DFT results

| compound | space group | system | method | substitution energy [eV] |
|---|---|---|---|---|
| cubic ScNi$_{4}$Cd | F-43m | iron-on-nickel substitution, sublattice concentration 1/16 | DFT-PBEsol | 0.6 |